Computed values

| Formula | Space group | Method | Bulk modulus [GPa] |
|---|---|---|---|
| Pd₂AgCu₃ | Fddd, No. 70 | EAM (force field) | 143 |
| Au₂PdIn | I4/mmm, No. 139 | SevenNet-l3i5 (machine-learned potential) | 123 |
| Ca₂CrO₃Cl | P4/nmm, No. 129 | rVV10 | 83 |
| Mg₃TaAu₄ | P4/mmm, No. 123 | DFT-PBEsol | 114 |
| LuOF | R-3m | MACE-MPA-0 (machine-learned potential) | 149 |
| VScO₃ | P6₃/mmc, No. 194 | MACE-MPA-0 (machine-learned potential) | 156 |
| Ni₆AlGaSi₄ | P6/mmm, No. 191 | DFT-HSE06 | 173 |
| Mg5Sc3 | Cmmm | DFT-HSE06 | 48 |